Computed values

r²SCAN, of the electrons alone, at long wavelengths gives Ba3CdTa2O9 [P-3m1] a n_max − n_min of 0.022 and an optical refractive index of 2.092.

Experiment gives Sc2Si2O7 (C2/m) a refractive index of 1.793 (thortveitite, single crystal, at 589 nm, middle principal value). HSE06, of the electrons alone, at long wavelengths predicts that thortveitite-type scandium pyrosilicate has a n_max − n_min of 0.062 and an optical refractive index of 1.778.

HSE06, on the structure from r²SCAN, of the electrons alone, at long wavelengths predicts that monoclinic AgZn(SeO4)2 [No. 12] has a n_max − n_min of 0.259 and an optical refractive index of 1.937.

HSE06, of the electrons alone, at long wavelengths predicts that MgZn4Te5 [P3m1] has a n_max − n_min of 0.004 and an optical refractive index of 2.595.